First-principles data

Within r2SCAN+rVV10 and r2SCAN, PdGeS3 (C2/m) is found to have an effective LO phonon energy ħω_LO of 41 meV. double perovskite ErBa2SbO6 was studied in r2SCAN meta-GGA, where its effective LO phonon energy ħω_LO equals 56 meV. Within r2SCAN meta-GGA, Sn9TiO20 (C2/m) is found to have an effective LO phonon energy ħω_LO of 73 meV. La2ReO5 (I4/m) was studied in r2SCAN meta-GGA, where its effective LO phonon energy ħω_LO equals 58 meV. Ba2YInSe5 (Cmc21) was studied in r2SCAN+rVV10 and r2SCAN, where its effective LO phonon energy ħω_LO equals 22 meV. Within r2SCAN meta-GGA, GeAs4S8 (F-43m) is found to have an effective LO phonon energy ħω_LO of 27 meV. Within r2SCAN+rVV10 and r2SCAN, BiBa4SbO (I4mm) is found to have an effective LO phonon energy ħω_LO of 20 meV. Within r2SCAN meta-GGA, Tb2OSeF2 (P63/m) is found to have an effective LO phonon energy ħω_LO of 45 meV. PdO2 (P-3m1) was studied in r2SCAN+rVV10 and r2SCAN, where its effective LO phonon energy ħω_LO equals 77 meV. Within r2SCAN meta-GGA, ZrBaO3 (Imma) is found to have an effective LO phonon energy ħω_LO of 69 meV. Cu2ZnSiSe3S (Cm) was studied in r2SCAN meta-GGA, where its effective LO phonon energy ħω_LO equals 32 meV. Pr3Si6N11 (P4bm) was studied in r2SCAN meta-GGA, where its effective LO phonon energy ħω_LO equals 70 meV. Within r2SCAN meta-GGA, TaLi2O3 (C2/m) is found to have an effective LO phonon energy ħω_LO of 66 meV. YTlSe2 (R-3m) was studied in r2SCAN+rVV10 and r2SCAN, where its effective LO phonon energy ħω_LO equals 21 meV. Within r2SCAN+rVV10 and r2SCAN, defect chalcopyrite CdIn2Se4 (I-4) is found to have an effective LO phonon energy ħω_LO of 24 meV. Within r2SCAN+rVV10 and r2SCAN, CuErBaSe3 (Cmcm) is found to have an effective LO phonon energy ħω_LO of 22 meV.